Q: What does r²SCAN give for MnAu2Zn2 (C2/m)?
A: The mean Bader basin volume (Mn) is 11.8 Å³, the mean Bader basin volume (Au) is 20.6 Å³ and the mean Bader basin volume (Zn) is 12.6 Å³.

Q: What does r²SCAN+U give for Mn2Rh2O7 (Fd-3m)?
A: The mean Bader basin volume (Mn) is 9.2 Å³, the mean Bader basin volume (Rh) is 10.6 Å³ and the mean Bader basin volume (O) is 10.9 Å³.